First-principles data

We ran r2SCAN on HSE06 geometries on N on O's site next to interstitial F in monoclinic ZrO2 (P21/c) (charge -1, spin 1/2, on the O site with 3 Zr at a mean 2.09 Å, about C1 symmetry, nucleus: Zr with 6 O at 2.05 to 2.32 Å and 1 N at 2.18 Å, 2.18 Å from the atom with the most spin) (remark: this charge is never the stable one; the isotropic part lacks core polarization; in a test radical the isotropic part was over 25% off the all-electron value) and found that its axial ⁹¹Zr hyperfine coupling b (A∥ = a + 2b) is 0.49 MHz.